DFT results

According to r2SCAN, tetragonal BaWS4 [I4_1/a] (gap: G0W0, wavelength: 589, thickness: 500) has a theoretical Kane energy EP of the lowest direct interband transition of 0.00 eV.
According to r²SCAN+rVV10, Ga2As2HBr [R3m] has a theoretical Kane energy EP of the lowest direct interband transition of 5.53 eV.
According to r²SCAN+U+rVV10, orthorhombic LuCuO3 [Pbcm] has a theoretical Kane energy EP of the lowest direct interband transition of 0.01 eV and a theoretical blueshift of the optical absorption onset from the electronic band gap of 0.57 eV.
At the r2SCAN level, orthorhombic K2Ba5Sb3As [Cmcm] shows a theoretical Kane energy EP of the lowest direct interband transition of 0.42 eV.
According to r²SCAN+rVV10, rhombohedral Mn2ZnAl6Sb6Te3 [R3] (gap: HSE06, wavelength: 248, thickness: 500) has a theoretical Kane energy EP of the lowest direct interband transition of 0.00 eV.
According to r2SCAN, orthorhombic CdScInO4 [Pnma] has a theoretical Kane energy EP of the lowest direct interband transition of 0.00 eV.
At the r2SCAN level, rhombohedral Ba4BiZr2SbO12 [R3] shows a theoretical Kane energy EP of the lowest direct interband transition of 1.32 eV.
According to r2SCAN, CuSbTeSe [Cmc21] has a theoretical Kane energy EP of the lowest direct interband transition of 0.39 eV.
According to r2SCAN, rock-salt CsH [Fm-3m] has a theoretical Kane energy EP of the lowest direct interband transition of 1.26 eV.
According to r²SCAN+rVV10, CdSc2S4 [Fd-3m] has a theoretical Kane energy EP of the lowest direct interband transition of 1.04 eV.
At the r²SCAN+rVV10 level, hexagonal Rb2Te2 [P6_3/mmc] shows a theoretical Kane energy EP of the lowest direct interband transition of 0.84 eV.
At the r²SCAN+rVV10 level, monoclinic GaAlTe5 [Cm] shows a theoretical Kane energy EP of the lowest direct interband transition of 0.15 eV.